When a missing Hf atom in ferroelectric orthorhombic hafnium(IV) oxide (charge -1, spin 1/2, about C1 symmetry, nucleus: Hf with 7 O at 2.06 to 2.39 Å, 3.23 Å from the atom with the most spin) is calculated with HSE06 (remark: the state is in doubt; the electron may be partly the host's own; the isotropic part lacks core polarization), the ¹⁷⁷Hf HFC principal value A_ii (lowest in magnitude) is -4.83 MHz, the hafnium-177 hyperfine interaction tensor eigenvalue with the middle absolute value is -4.95 MHz and the ¹⁷⁷Hf A-tensor eigenvalue of largest magnitude is -5.25 MHz.